DFT results

Calculations on an O atom (bonded to 1 In and 2 Ga; 2.78 Å from the defect) at an O vacancy (charge 0; the missing O was bonded to 1 In and 2 Ga; nearest metals Ga at 1.3 Å, In at 1.9 Å, Ga at 2.0 Å, Zn at 3.3 Å and Ga at 3.4 Å) in amorphous multicomponent oxide with In, Ga and Zn cations in a mole ratio of 1:4:1 with r²SCAN (remark: such values missed their lab check; a learned potential made the glass; the sign means little, as η is near 1) yield a ¹⁷O QCC (C_Q) of -3.57 MHz and an EFG asymmetry parameter η of 1.
With r²SCAN, we obtain for an O atom (neighbours Zn at 1.92 Å (which has 3 O), In at 2.06 Å (6 O), In at 2.09 Å (4 O); 2.63 Å from the defect) at an O vacancy (charge +2; the missing O was bonded to 3 In; nearest metals In at 2.4 Å, In at 2.5 Å, Zn at 2.8 Å, In at 3.2 Å and In at 3.4 Å) in amorphous In-Zn oxide (In:Zn = 2:1) (remark: such values missed their lab check; a learned potential made the glass; the sign means little, as η is near 1) a ¹⁷O QCC (C_Q) of 5.98 MHz and an EFG asymmetry parameter η of 0.96.
With HSE06 on r²SCAN geometries, we obtain for an O atom (bonded to 1 In and 3 Ga at 1.97 to 2.16 Å) in amorphous In-Ga oxide (In:Ga = 1:1) (defect-free, quenched sample 5) (remark: such values missed their lab check; a learned potential made the glass) a ¹⁷O QCC (C_Q) of 1.81 MHz.
Calculations on an O atom (bonded to 1 In and 3 Zn; 2.79 Å from the defect) at an O vacancy (charge +2; the missing O was bonded to 1 In and 3 Zn; nearest metals Zn at 1.6 Å, Zn at 2.2 Å, Zn at 2.2 Å, In at 3.2 Å and In at 3.3 Å) in amorphous In-Zn-O with In:Zn = 1:2 with LAK on r²SCAN geometries (remark: such values missed their lab check; a learned potential made the glass; includes a lasting rearrangement of the glass) yield a ¹⁷O QCC (C_Q) of -2.27 MHz.
With HSE06 on r²SCAN geometries, we obtain for an O atom (bonded to 3 In at 2.07 to 2.14 Å) in amorphous In-Zn-O with In:Zn = 5:1 (defect-free, quenched sample 7) (remark: such values missed their lab check; a learned potential made the glass) a ¹⁷O QCC (C_Q) of 4.04 MHz.
With HSE06 on r²SCAN geometries, we obtain for an O atom (bonded to 3 Ga at 1.81 to 2.23 Å) in amorphous Ga-Zn-O with Ga:Zn = 5:1 (defect-free, quenched sample 6) (remark: such values missed their lab check; a learned potential made the glass) a ¹⁷O QCC (C_Q) of 5.48 MHz.
With LAK on r²SCAN geometries, we obtain for an O atom (neighbours Zn at 1.94 Å (which has 4 O), In at 2.04 Å (4 O), In at 2.10 Å (5 O); 3.88 Å from the defect) at interstitial H (charge -1; as H on metal; nearest metals Zn at 1.7 Å, In at 1.8 Å, Zn at 2.7 Å, Zn at 2.8 Å and Zn at 3.0 Å) in amorphous multicomponent oxide with In, Ga and Zn cations in a mole ratio of 2:1:3 (remark: such values missed their lab check; a learned potential made the glass; usually not the lowest form at this charge; includes a lasting rearrangement of the glass; the sign means little, as η is near 1) a ¹⁷O QCC (C_Q) of -3.85 MHz and an EFG asymmetry parameter η of 0.93.
Calculations on an O atom (bonded to 3 Ga at 1.82 to 2.11 Å) in amorphous-phase Ga2O3 (defect-free, quenched sample 5) with r²SCAN (remark: such values missed their lab check; a learned potential made the glass) yield a ¹⁷O QCC (C_Q) of 4.78 MHz and an EFG asymmetry parameter η of 0.03.
With LAK on r²SCAN geometries, we obtain for an O atom (of a hydroxyl; neighbours Ga at 2.05 Å (which has 5 O), In at 2.25 Å (3 O), In at 2.28 Å (6 O); H at 1.021 Å; 1.02 Å from the defect) at interstitial H (charge -1; as a hydroxyl; nearest metals Ga at 2.3 Å, Ga at 2.5 Å, In at 2.6 Å, In at 3.1 Å and In at 3.2 Å) in amorphous In-Ga-Zn oxide (In:Ga:Zn = 3:2:1) (remark: such values missed their lab check; a learned potential made the glass; metals trap two of the electrons, and in HSE06 such forms are almost never as stable as charge +1; includes a lasting rearrangement of the glass; the sign means little, as η is near 1) a ¹⁷O QCC (C_Q) of -5.38 MHz and an EFG asymmetry parameter η of 0.84.
Calculations on an O atom (bonded to 3 Ga; 3.05 Å from the defect) at interstitial H (charge +1; as a hydroxyl; nearest metals Ga at 2.4 Å, Ga at 2.6 Å, Zn at 2.6 Å, Ga at 2.6 Å and Zn at 3.2 Å) in amorphous Ga-Zn-O with Ga:Zn = 2:1 with r²SCAN (remark: such values missed their lab check; a learned potential made the glass) yield a ¹⁷O QCC (C_Q) of 4.27 MHz and an EFG asymmetry parameter η of 0.43.
With HSE06 on r²SCAN geometries, we obtain for an O atom (bonded to 3 In and 1 Zn; 3.60 Å from the defect) at interstitial H (charge -1; as H on metal; nearest metals Zn at 1.7 Å, Zn at 1.7 Å, In at 3.2 Å, In at 3.2 Å and Zn at 3.5 Å) in amorphous multicomponent oxide with In, Ga and Zn cations in a mole ratio of 2:1:2 (remark: such values missed their lab check; a learned potential made the glass; usually not the lowest form at this charge) a ¹⁷O QCC (C_Q) of -2.84 MHz.
With LAK on r²SCAN geometries, we obtain for an O atom (bonded to 1 Ga and 2 Zn; 3.00 Å from the defect) at an O vacancy holding one H (charge -1; as H on metal; the missing O was bonded to 1 Ga and 3 Zn; nearest metals Zn at 1.6 Å, Zn at 2.2 Å, Zn at 2.2 Å, Ga at 2.3 Å and Zn at 3.3 Å) in amorphous Ga-Zn-O with Ga:Zn = 1:5 (remark: such values missed their lab check; a learned potential made the glass; it may ionize in a larger cell; metals trap two of the electrons, and in HSE06 such forms are almost never as stable as charge +1) a ¹⁷O QCC (C_Q) of 4.59 MHz.
Calculations on an O atom (bonded to 1 In and 2 Ga; 2.81 Å from the defect) at an O vacancy holding two H (charge +2; as one H on metal and a hydroxyl; the missing O was bonded to 3 Ga; nearest metals Ga at 2.0 Å, Ga at 2.1 Å, Ga at 2.3 Å, Ga at 2.8 Å and Ga at 3.1 Å) in amorphous In-Ga-O with In:Ga = 1:2 with HSE06 on r²SCAN geometries (remark: such values missed their lab check; a learned potential made the glass) yield a ¹⁷O QCC (C_Q) of 6.18 MHz.
With LAK on r²SCAN geometries, we obtain for an O atom (of a hydroxyl; neighbours Zn at 1.96 Å (which has 5 O), Ga at 2.07 Å (4 O), Zn at 2.09 Å (4 O); H at 0.995 Å; 1.0 Å from the defect) at interstitial H (charge -1; as a hydroxyl; nearest metals Zn at 2.4 Å, In at 2.6 Å, Ga at 2.6 Å, Ga at 2.6 Å and Zn at 2.7 Å) in amorphous multicomponent oxide with In, Ga and Zn cations in a mole ratio of 1:3:6 (remark: such values missed their lab check; a learned potential made the glass; metals trap two of the electrons, and in HSE06 such forms are almost never as stable as charge +1) a ¹⁷O QCC (C_Q) of -3.84 MHz and an EFG asymmetry parameter η of 0.18.
With HSE06 on r²SCAN geometries, we obtain for an O atom (bonded to 1 Ga and 3 Zn at 1.86 to 2.16 Å) in amorphous Ga-Zn-O with Ga:Zn = 1:1 (defect-free, quenched sample 7) (remark: such values missed their lab check; a learned potential made the glass) a ¹⁷O QCC (C_Q) of -3.29 MHz.
With HSE06 on r²SCAN geometries, we obtain for an O atom (bonded to 3 In and 1 Ga; 2.70 Å from the defect) at an O vacancy holding two H (charge +2; as one H on metal and a hydroxyl; the missing O was bonded to 3 In and 1 Ga; nearest metals Ga at 2.0 Å, In at 2.1 Å, In at 2.2 Å, In at 2.4 Å and In at 3.6 Å) in amorphous In-Ga-O with In:Ga = 3:1 (remark: such values missed their lab check; a learned potential made the glass) a ¹⁷O QCC (C_Q) of -2.20 MHz.